Computed values

r²SCAN predicts that a Sc atom occupying a Hf lattice site adjacent to an O vacancy in m-hafnium dioxide (q = +1, 3-fold coordinated O site, host O–Hf bond lengths 2.04–2.14 Å) (remark: such values missed their lab check) has an initial-state ΔEB(O 1s), defective minus perfect crystal, for a single atom 3.1 Å from the defect centre (lower signed value of 2 site types there) of 0.07 eV, an initial-state chemical shift of the oxygen 1s binding energy, referenced to the perfect lattice, for the atom with the higher value of 2 distinct kinds lying 3.1 Å from the centre of the defect of 0.23 eV, an initial-state ΔEB(O 1s), defective minus perfect crystal, for a single atom 3.2 Å from the defect centre (lower signed value of 2 site types there) of 0.40 eV, an initial-state chemical shift of the oxygen 1s binding energy, referenced to the perfect lattice, for the atom with the higher value of 2 distinct kinds lying 3.2 Å from the centre of the defect of 0.76 eV, an initial-state O 1s BE shift vs. pristine bulk (one atom, 3.3 Å from defect center) of 0.22 eV and an initial-state O 1s BE shift vs. pristine bulk (one atom, 4.2 Å from defect center) of 0.19 eV.